Computed values

DFT (r2SCAN) run on Pt3Sc2Si5 [Cmc2_1, no. 36] finished: reflectivity at 450 nm = 51 %, reflectivity at 550 nm = 50 %, reflectivity at 633 nm = 51 %, reflectivity at 650 nm = 51 %
DFT (r2SCAN) run on Mg2Ag6Al [P42/mnm] finished: ρλ along the worst axis = 15.9 ×10⁻¹⁶ Ω m²